compound  case  functional  remark  result
amorphous indium zinc oxide with an atomic In:Zn ratio of 5:1  In atom (bonded to 5 O at 2.02 to 2.22 Å), defect-free quenched configuration #7  LAK on r²SCAN geometries  such values missed their lab check, which had only other elements; a learned potential made the glass  ¹¹⁵In C_Q 250 MHz
amorphous In-Zn oxide (In:Zn = 2:1)  In atom (bonded to 5 O; 3.95 Å from the defect) at interstitial H (charge -1; as H on metal; nearest metals Zn at 1.7 Å, In at 2.1 Å, In at 2.2 Å, In at 3.0 Å and In at 3.0 Å)  r²SCAN  such values missed their lab check, which had only other elements; a learned potential made the glass; usually not the lowest form at this charge; the sign means little, as η is near 1  ¹¹⁵In C_Q -235 MHz; η_Q 0.93
amorphous In-Ga-Zn oxide (In:Ga:Zn = 1:2:1)  In atom (with a share of the trapped electrons; neighbours O at 2.04, 2.17 and 2.20 Å; nearest metal Ga at 2.85 Å; 1.79 Å from the defect) at an O vacancy (charge 0; the missing O was bonded to 1 In, 1 Ga and 1 Zn; nearest metals Ga at 1.7 Å, In at 1.8 Å, Zn at 1.9 Å, Ga at 3.7 Å and In at 4.0 Å)  HSE06 on r²SCAN geometries  such values missed their lab check, which had only other elements; a learned potential made the glass; the sign means little, as η is near 1  ¹¹⁵In C_Q -357 MHz; η_Q 0.87
amorphous In-Ga oxide (In:Ga = 1:1)  In atom (bonded to 5 O; 2.95 Å from the defect) at an O vacancy holding two H (charge +2; as one H on metal and a hydroxyl; the missing O was bonded to 2 In and 1 Ga; nearest metals Ga at 1.8 Å, In at 2.3 Å, In at 2.9 Å, In at 3.7 Å and Ga at 3.7 Å)  r²SCAN  such values missed their lab check, which had only other elements; a learned potential made the glass  ¹¹⁵In C_Q 383 MHz; η_Q 0.38